DFT results

Crystal  Symmetry  System  Method  Remark  Result
gas-phase reaction SiCl3OC(CH3)(CHC(CH3)(O)) → CH3CCC(CH3)O + SiCl3OH  -  -  PBE0-D3(BJ)  -  magnitude of the imaginary frequency at the transition state 1327 1/cm; C-H bond length in the transition state (breaking bond) 1.222 Å; C-O bond length in the transition state (breaking bond) 2.179 Å; r(O···H) of the newly forming bond in the transition structure 1.462 Å
Si2N• dangling-bond center near the nitrided SiO2/Si(110) interface  -  0.3 Å into the amorphous SiO2 from interface 2, total charge +1, reaction: N-H + H in a bond of the channel → bare N + H2  HISS  one path at one site in one model; the atom ends bonded to another, not bare; a route with other bond changes is lower; not checked against measurements  energy of the transition state relative to the final state 2.01 eV
GeSi  F-43m  Si knock-on, 11.9 eV transferred to an atom coordinated to 4 Ge, single event, 144 atoms per cell, 0 K, initial momentum along [0.27 -0.77 1], 48° off the direction to a bonded atom, Si lying 3.8 Å downrange at a lateral offset of 1.0 Å  HSE06 on r2SCAN geometries  not checked against measurements  total formation energy of the relaxed residual defects 7.22 eV
elementary step CC(CF3)O* + * → CF3CO* + C* on Ir(111)  -  -  rev-vdW-DF2  not checked against measurements  reaction energy for separately adsorbed reactants and products -0.12 eV
gaseous TaCl4(NH2)  -  name: amidotetrachlorotantalum  B2GP-PLYP-D3(BJ)//ωB97X-D3(BJ)  not checked against measurements  VIE 10.65 eV; adiabatic ionization potential 9.45 eV; EA_vert 1.83 eV; adiabatic electron affinity 2.09 eV; VDE of the anion 2.35 eV
HZO  Cmmm  Ti substituting for Hf (TiHf)  DD-RSH-CAM  this charge state isn't settled  d_min(Ti–O), q = -1 2.05 Å; Ti displacement from the ideal lattice site, charge state -1 0.00 Å; d_min(Ti–O), q = -2 2.17 Å; Ti displacement from the ideal lattice site, charge state -2 0.00 Å; d_min(Ti–O), q = -4 2.09 Å; Ti displacement from the ideal lattice site, charge state -4 0.00 Å
Y–Au pair (neutral atoms, isolated)  -  lowest electronic state found, positive when Au carries the partial positive charge  scalar-relativistic r2SCAN  -  dipole moment at a separation of 0.35 Å -1.66 D; dipole moment at a separation of 0.4 Å -4.91 D; dipole moment at a separation of 0.45 Å -2.14 D; dipole moment at a separation of 0.5 Å -0.15 D; dipole moment at a separation of 0.6 Å -3.27 D; dipole moment at a separation of 0.7 Å -6.84 D
the aqueous equilibrium [Hf(OH)4(H2O)2] + C2H8O7P2 ⇌ [Hf(C2H5O7P2)(OH)(H2O)3] + 2 H2O  -  ligand, in any protonation state: 1-hydroxyethane-1,1-diphosphonate  r2SCAN-D4/SMD//B3LYP-D4 with 12 explicit outer waters  not checked against measurements, and ωB97M-V/SMD's mean absolute error on binding constants is 1.8 log units  log K_eq at 25 °C 13.5